Simulation summary

When TaNbS5 in Pmm2, No. 25 is calculated with r2SCAN meta-GGA, the density is 3.557 g/cm³, the mean distance to the nearest neighbour is 2.258 Å, the lattice constant a is 4.577 Å, the lattice constant b is 14.51 Å, the lattice constant c is 6.103 Å and the mean distance from the S site to its first shell of neighbours is 2.506 Å.
When Au2BiS3 in P21/c is calculated with GGA-PBEsol, the density is 8.351 g/cm³, the mean distance to the nearest neighbour is 2.361 Å, the lattice constant a is 6.903 Å, the lattice constant b is 6.778 Å, the lattice constant c is 13.71 Å and the β of the conventional cell is 120.0 °.
We ran GGA-PBEsol on SrB6 in Pm-3m, No. 221 (ε_[110] = -0.8%, uniaxial) and found that its density is 3.492 g/cm³, its mean distance to the nearest neighbour is 1.884 Å, its shortest distance from B to its first shell of neighbours is 1.688 Å, its longest distance from B to its first shell of neighbours is 1.756 Å and its mean transverse strain is 0.213 %. Experimentally, unstrained SrB6 (Pm-3m) has a density of 3.42 g/cm³ (X-ray density).
When Zn3SeTe2 in I-4m2, No. 119 is calculated with GGA-PBEsol, the density is 5.647 g/cm³, the mean distance to the nearest neighbour is 2.546 Å, the lattice constant a is 4.199 Å, the lattice constant c is 17.69 Å and the mean distance from the Zn site to its 4 nearest neighbours is 2.567 Å.
We ran GGA-PBE on Cu2TiWO6 in R3, No. 146 and found that its density is 6.981 g/cm³, its mean distance to the nearest neighbour is 1.917 Å, its lattice constant a is 5.163 Å, its lattice constant c is 14.06 Å and its mean distance from the Cu site to its 6 nearest neighbours is 2.381 Å.
When HfZr2SiO8 in Amm2, No. 38 is calculated with r2SCAN meta-GGA, the density is 6.653 g/cm³, the mean distance to the nearest neighbour is 1.911 Å, the lattice constant a is 3.606 Å, the lattice constant b is 6.651 Å, the lattice constant c is 10.76 Å and the mean distance from the Si site to its 4 nearest neighbours is 1.815 Å.
When TiMoSi4 in Cmme is calculated with GGA-PBE, the density is 5.085 g/cm³, the mean distance to the nearest neighbour is 2.631 Å, the lattice constant a is 4.552 Å, the lattice constant b is 8.039 Å, the lattice constant c is 9.145 Å and the mean distance from the Ti site to its 10 nearest neighbours is 2.658 Å.
We ran DFT-LDA on Pb2ZrTiO6 in P4/mmm and found that its density is 8.364 g/cm³, its mean distance to the nearest neighbour is 2.124 Å, its lattice constant a is 4.024 Å, its lattice constant c is 7.964 Å and its mean distance from the Zr site to its 6 nearest neighbours is 2.039 Å.
When Co8GeSi3 in Pm is calculated with GGA-PBEsol, the density is 8.315 g/cm³, the mean distance to the nearest neighbour is 2.293 Å, the lattice constant a is 4.845 Å, the lattice constant b is 3.690 Å, the lattice constant c is 7.019 Å and the β of the conventional cell is 90.14 °.
We ran GGA-PBEsol on MnCoB2P2 in Pm and found that its density is 5.365 g/cm³, its mean distance to the nearest neighbour is 2.014 Å, its lattice constant a is 4.085 Å, its lattice constant b is 3.111 Å, its lattice constant c is 4.867 Å and its β of the conventional cell is 98.95 °.
We ran GGA-PBE on In2AlGaSb4 in Pm, No. 6 and found that its density is 5.090 g/cm³, its mean distance to the nearest neighbour is 2.735 Å, its lattice constant a is 7.447 Å, its lattice constant b is 4.529 Å, its lattice constant c is 7.869 Å and its β of the conventional cell is 90.05 °.
When NiPd in R-3m, No. 166 is calculated with GGA-PBE, the density is 10.28 g/cm³, the mean distance to the nearest neighbour is 2.536 Å, the lattice constant a is 2.689 Å, the lattice constant c is 25.55 Å and the mean distance from the Ni site to its 12 nearest neighbours is 2.613 Å.
When Ti2PdCu in Pmm2 is calculated with GGA-PBEsol, the density is 7.637 g/cm³, the mean distance to the nearest neighbour is 2.665 Å, the lattice constant a is 2.703 Å, the lattice constant b is 4.480 Å, the lattice constant c is 4.770 Å and the mean distance from the Cu site to its 12 nearest neighbours is 2.727 Å.
When Ag2PdSn in P3m1, No. 156 is calculated with GGA-PBEsol, the density is 10.21 g/cm³, the mean distance to the nearest neighbour is 2.758 Å, the lattice constant a is 3.070 Å, the lattice constant c is 8.788 Å and the mean distance from the Pd site to its 12 nearest neighbours is 2.910 Å.
When CoFe3 in C2/m, No. 12 is calculated with GGA-PBE, the density is 8.848 g/cm³, the mean distance to the nearest neighbour is 2.422 Å, the lattice constant a is 4.347 Å, the lattice constant b is 2.435 Å, the lattice constant c is 8.105 Å and the β of the conventional cell is 97.71 °.
We ran DFT-LDA on Al3BSb4 in R3m, No. 160 and found that its density is 4.620 g/cm³, its mean distance to the nearest neighbour is 2.505 Å, its lattice constant a is 4.167 Å, its lattice constant c is 41.49 Å and its mean distance from the Sb site to its first shell of neighbours is 2.561 Å.